Computed values

crystal	symmetry	case	method	remark	result
amorphous Al2O3 surface bearing 7.2 OH groups per nm²	-	reaction O-H* + HfCp2Me2 → O-Hf(C5H5)2Me* + CH4 (HfCp2Me2 = bis(cyclopentadienyl)dimethylhafnium), 1.11 nm² of surface per supercell	rev-vdW-DF2//r2SCAN+rVV10	not checked against measurements; one patch of a glass that a learned potential made; the slab has a lower form	reaction energy before product desorption, relative to the separated reactants -2.60 eV; ΔE, separated reactants → separated products -2.44 eV; ΔE_des (gaseous product) 0.16 eV
Al-terminated Al3Ta(110) with one Al atom in the surface plane replaced by Ta	-	-	r2SCAN+rVV10 on rescaled rev-vdW-DF2 geometries	the same calculation in rev-vdW-DF2 missed its lab check on pure metals	energy to replace one aluminum atom with tantalum using the elemental solids as reservoirs 2.26 eV; segregation energy relative to the equivalent site 5.3 Å below the surface (negative if this site is favored) 0.75 eV
single gas-phase pair of neutral Cu and Kr atoms	-	lowest-energy spin-unrestricted solution found	scalar-relativistic r2SCAN	-	⟨S²⟩(R = 2 Å) 0.76; ⟨S²⟩(R = 2.2 Å) 0.75; ⟨S²⟩(R = 2.4 Å) 0.75; ⟨S²⟩(R = 2.6 Å) 0.75
amorphous In-Ga-Zn-O (In:Ga:Zn = 2:2:1)	-	O atom (of a hydroxyl; neighbours Zn at 1.99 Å (which has 4 O), In at 2.16 Å (6 O), In at 2.51 Å (6 O); H at 0.971 Å; 0.97 Å from the defect) at interstitial H (charge +1; as a hydroxyl; nearest metals Zn at 2.3 Å, In at 2.5 Å, Zn at 2.6 Å, In at 2.6 Å and In at 2.8 Å)	HSE06 ΔSCF on r2SCAN geometries	a learned potential made the glass; without the cell's charged background, about 0.2 eV higher per unit of positive charge	O 1s chemical shift in binding energy, referenced to the average of all O sites in the defect-free film 1.27 eV
W(110)/a-Al2O3/W(110) stack with 6.2 extra O atoms per nm²	-	O atom (bonded to 3 Al at 1.78 to 1.91 Å; 3.7 Å into the amorphous Al2O3 from the electrode's outer plane) in a stack	PBEsol ΔSCF on r2SCAN geometries	atoms' shifts narrowly missed their lab check; one small model of the interface; the stack has a lower, rebuilt form; the oxide's binding energies are probably too high	O 1s XPS peak position in binding energy (E_F = 0, calibrated to one measured peak) 531.65 eV
MoN	No. 62	Ni_i defect	optB86b-vdW on r2SCAN geometries	not checked against measurements; the perfect host can distort, which makes this less sure	dissolution energy of Ni, referenced to bulk Ni 4.44 eV
amorphous InGaZnO4 of low density (5.53 g/cm³)	-	Ga atom (bonded to 4 O; 3.76 Å from the defect) at an O vacancy (charge 0; the missing O was bonded to 1 In, 1 Ga and 1 Zn; nearest metals Ga at 1.5 Å, Zn at 1.7 Å, In at 2.1 Å, Ga at 2.8 Å and Ga at 3.3 Å)	r2SCAN meta-GGA	not checked against measurements; a learned potential made the glass; with the core hole its sign may differ	initial-state ΔBE(Ga 1s) vs. the Ga mean in the defect-free film 0.49 eV; initial-state contribution to the Ga 1s binding energy shift, referenced to the same atom with no defect present 0.05 eV
Cl-terminated Si(100)-(2×1) (one Cl per dimer atom)	-	surface Si atom (bonded to Cl and 2 Si, and to C of the adsorbate; 1.9 Å below the adsorbate-free surface's top heavy atom; one of 2 alike) beside reacted CF2 (inserted into a surface Si-Si bond), adsorbed at an areal density of 0.85/nm²	r2SCAN on r2SCAN+rVV10 geometries	other products may be lower	atoms-in-molecules (AIM) charge on Si in the ground state 1.26 e; Q_Bader of Si (final state, incl. core-hole charge) 0.18 e